vdW-DF-cx predicts that Na3O(N3) (R-3m) has a heat of formation of -0.59 eV per atom.

GGA-PBEsol predicts that KVWO6 (Cc) has a heat of formation of -2.30 eV per atom.

In experiments on ICl (monoclinic, P21/c), the formation enthalpy is -35 kJ/mol. r²SCAN+D4 predicts that iodine chloride (ICl) (P4/mnc) (non-spin-polarized) has a heat of formation of -0.21 eV per atom.

r²SCAN+D4 gives LiBr(ClO2) (C2/m) a heat of formation of -0.63 eV per atom.

r²SCAN predicts that PbNbS2 (P63/mmc) has a heat of formation of -1.05 eV per atom.

r²SCAN+rVV10 predicts that K2RhC6Sb2 (P-3m1) has a heat of formation of -0.21 eV per atom.

r²SCAN predicts that Ni2HfS2 (P-3m1) has a heat of formation of -0.87 eV per atom.

r²SCAN gives Na4WMo3O14 (P21) a heat of formation of -2.20 eV per atom.

r²SCAN gives YIr3GaSi (P-6m2) a heat of formation of -0.87 eV per atom.

r²SCAN+D4 predicts that VCO4 (C2/m) has a heat of formation of -1.89 eV per atom.

In experiments on K2GeF6 (P-3m1), the formation enthalpy is -2603 kJ/mol (298 K). r²SCAN+rVV10 gives K2GeF6 (P-3m1) a heat of formation of -3.05 eV per atom.

r²SCAN+rVV10 gives ZrCuSi2 (P4/nmm) a heat of formation of -0.56 eV per atom.

Measurements on AgGaTe2 (I-42d) find a formation enthalpy of -119.6 kJ/mol (298 K, EMF). r²SCAN+rVV10 predicts that silver gallium telluride (AgGaTe2) (I-42d) has a heat of formation of -0.30 eV per atom.

r²SCAN+rVV10 gives KSnSb (P63mc) a heat of formation of -0.40 eV per atom.

optB86b-vdW gives ZrICl4 (C2/c) a heat of formation of -1.66 eV per atom.

DFT-LDA predicts that Sr2SnB6S12 (Cc) has a heat of formation of -0.76 eV per atom.